Calculated properties

Crystal  Functional  Remark  Result
a-Zr<sub>0.6</sub>Hf<sub>0.4</sub>O<sub>2</sub> on GaN  r2SCAN with hybrid band edges  a learned potential made the glass  VBO (GaN − Zr<sub>0.6</sub>Hf<sub>0.4</sub>O<sub>2</sub>) 1.127 eV
a-HfO<sub>2</sub> covered by crystalline Zr<sub>3</sub>TaN<sub>4</sub>, with 2 O/nm² at the interface  r2SCAN with HSE06 band edges  a learned potential made the glass; doubtful  Schottky barrier Φ<sub>p</sub> 4.008 eV
epitaxial SrHfO<sub>3</sub> on Ge(001), with 0 added O atoms  r2SCAN with dielectric-dependent hybrid r2SCAN band edges  this method failed its lab check  VBO (Ge − SrHfO<sub>3</sub>) 3.82 eV; internal photoemission threshold 3.16 eV
BiZn on amorphous HfO2  r2SCAN with HSE06 band edges  a learned potential made the glass; doubtful  Schottky barrier Φ<sub>p</sub> 3.823 eV